{"compound": "baddeleyite-type hafnium(IV) oxide", "system": "S_O–Ti_Hf center, most stable geometry for each charge state", "method": "DD-r2SCAN", "remark": "the supercell may bias an open shell's anisotropy; not checked against measurements", "slope of the formation energy with tensile biaxial strain in the (001) plane (charge -1, Fermi level at the valence band top) [meV/%]": -215, "slope of the formation energy with tensile strain under uniaxial stress along [100] (charge -1, Fermi level at the valence band top) [meV/%]": -66}
{"compound": "zircon (ZrSiO4)", "system": "Al_Si–N_O center, most stable geometry for each charge state", "method": "hybrid DFT (HSE06)", "remark": "the supercell may bias an open shell's anisotropy; not checked against measurements", "slope of the formation energy with tensile biaxial strain in the (001) plane (charge +3, Fermi level at the valence band top) [meV/%]": -185, "slope of the formation energy with tensile strain under uniaxial stress along [100] (charge +3, Fermi level at the valence band top, minimum over orientations) [meV/%]": -108, "slope of the formation energy with tensile strain under uniaxial stress along [100] (charge +3, Fermi level at the valence band top, maximum over orientations) [meV/%]": -69}
{"compound": "alpha-aluminum(III) oxide", "system": "Hf_Al–Hf_Al center, most stable geometry for each charge state", "method": "DD-r2SCAN", "remark": "the supercell may bias an open shell's anisotropy; not checked against measurements", "slope of the formation energy with tensile biaxial strain in the (001) plane (charge -1, Fermi level at the valence band top) [meV/%]": -713, "slope of the formation energy with tensile strain under uniaxial stress along [100] (charge -1, Fermi level at the valence band top, minimum over orientations) [meV/%]": -291, "slope of the formation energy with tensile strain under uniaxial stress along [100] (charge -1, Fermi level at the valence band top, maximum over orientations) [meV/%]": -231}
{"compound": "beta-Ga2O3", "space_group": "C2/m", "system": "Cd on Ga's site, in its lowest form at each charge", "method": "hybrid DFT (HSE06)", "remark": "the supercell may bias an open shell's anisotropy; not checked against measurements", "slope of the formation energy with tensile biaxial strain in the (001) plane (charge 0) [meV/%]": -167, "slope of the formation energy with tensile strain under uniaxial stress along [100] (charge 0) [meV/%]": -40}
{"compound": "cubic yttrium sesquioxide", "space_group": "Ia-3", "system": "Hf_Y–N_O center, most stable geometry for each charge state", "method": "DD-r2SCAN", "remark": "the supercell may bias an open shell's anisotropy; not checked against measurements", "slope of the formation energy with tensile biaxial strain in the (001) plane (charge +1, Fermi level at the valence band top, minimum over orientations) [meV/%]": 47, "slope of the formation energy with tensile biaxial strain in the (001) plane (charge +1, Fermi level at the valence band top, maximum over orientations) [meV/%]": 54, "slope of the formation energy with tensile strain under uniaxial stress along [110] (charge +1, Fermi level at the valence band top, minimum over orientations) [meV/%]": -1, "slope of the formation energy with tensile strain under uniaxial stress along [110] (charge +1, Fermi level at the valence band top, maximum over orientations) [meV/%]": 39}
{"compound": "A-lanthanum sesquioxide", "system": "Sr_La–V_O center, most stable geometry for each charge state", "method": "DFT (r2SCAN)", "remark": "the supercell may bias an open shell's anisotropy; not checked against measurements", "slope of the formation energy with tensile biaxial strain in the (001) plane (charge 0) [meV/%]": -92, "slope of the formation energy with tensile strain under uniaxial stress along [100] (charge 0, minimum over orientations) [meV/%]": -26, "slope of the formation energy with tensile strain under uniaxial stress along [100] (charge 0, maximum over orientations) [meV/%]": -14}
{"compound": "cassiterite (tin(IV) oxide)", "system": "Ir_Sn, most stable geometry for each charge state", "method": "hybrid DFT (HSE06)", "remark": "the supercell may bias an open shell's anisotropy; not checked against measurements", "slope of the formation energy with tensile biaxial strain in the (001) plane (charge +1, Fermi level at the valence band top) [meV/%]": 110, "slope of the formation energy with tensile strain under uniaxial stress along [100] (charge +1, Fermi level at the valence band top) [meV/%]": 23}
{"compound": "hafnium(IV) silicate", "space_group": "I41/amd", "system": "La_Hf–Y_Hf center, most stable geometry for each charge state", "method": "HSEsol", "remark": "the supercell may bias an open shell's anisotropy; not checked against measurements", "slope of the formation energy with tensile biaxial strain in the (001) plane (charge 0) [meV/%]": -439, "slope of the formation energy with tensile strain under uniaxial stress along [100] (charge 0, minimum over orientations) [meV/%]": -210, "slope of the formation energy with tensile strain under uniaxial stress along [100] (charge 0, maximum over orientations) [meV/%]": -205}
{"compound": "low quartz (silicon(IV) oxide)", "system": "Ga_Si–S_O center, most stable geometry for each charge state", "method": "DFT (r2SCAN)", "remark": "the supercell may bias an open shell's anisotropy; not checked against measurements", "slope of the formation energy with tensile biaxial strain in the (001) plane (charge 0) [meV/%]": -104, "slope of the formation energy with tensile strain under uniaxial stress along [100] (charge 0, minimum over orientations) [meV/%]": -82, "slope of the formation energy with tensile strain under uniaxial stress along [100] (charge 0, maximum over orientations) [meV/%]": -5}
{"compound": "sinoite (disilicon dinitride oxide)", "system": "N_O–N_O center, most stable geometry for each charge state", "method": "DD-r2SCAN", "remark": "the supercell may bias an open shell's anisotropy; not checked against measurements", "slope of the formation energy with tensile biaxial strain in the (001) plane (charge +1, Fermi level at the valence band top) [meV/%]": -133, "slope of the formation energy with tensile strain under uniaxial stress along [100] (charge +1, Fermi level at the valence band top) [meV/%]": 26}
{"compound": "monoclinic zirconium(IV) oxide", "system": "Ta_Zr–V_O center, most stable geometry for each charge state", "method": "DD-r2SCAN", "remark": "the supercell may bias an open shell's anisotropy; not checked against measurements", "slope of the formation energy with tensile biaxial strain in the (001) plane (charge 0) [meV/%]": 50, "slope of the formation energy with tensile strain under uniaxial stress along [100] (charge 0) [meV/%]": 21}
{"compound": "MgO", "space_group": "Fm-3m", "system": "B on Mg's site next to Na on Mg's site, in its lowest form at each charge", "method": "DD-r2SCAN", "remark": "the supercell may bias an open shell's anisotropy; not checked against measurements", "slope of the formation energy with tensile biaxial strain in the (001) plane (charge +1, Fermi level at the valence band top, minimum over orientations) [meV/%]": -161, "slope of the formation energy with tensile biaxial strain in the (001) plane (charge +1, Fermi level at the valence band top, maximum over orientations) [meV/%]": -113, "slope of the formation energy with tensile strain under uniaxial stress along [110] (charge +1, Fermi level at the valence band top, minimum over orientations) [meV/%]": -95, "slope of the formation energy with tensile strain under uniaxial stress along [110] (charge +1, Fermi level at the valence band top, maximum over orientations) [meV/%]": -25}